formula  system  method  remark  Fermi contact coupling A_iso of ¹⁷O [MHz]  ¹⁷O HFC tensor principal value of least magnitude [MHz]  intermediate-magnitude principal component of the oxygen-17 hyperfine interaction [MHz]  ¹⁷O hyperfine tensor eigenvalue of greatest magnitude [MHz]
low-density amorphous InGaZnO₄ (5.53 g/cm³)  O atom (neighbours Ga at 1.91 Å (which has 4 O), Zn at 1.91 Å (4 O), In at 2.05 Å (3 O); 2.42 Å from the defect) at an O vacancy holding one H (charge 0; as H on metal; the missing O was bonded to 3 In and 1 Ga; nearest metals Ga at 1.9 Å, In at 2.3 Å, In at 2.5 Å, In at 2.8 Å and In at 2.9 Å)  r2SCAN  not checked against measurements; a learned potential made the glass; this form is never the stable one in HSE06  -30.4  -16.3  -16.8  -58.1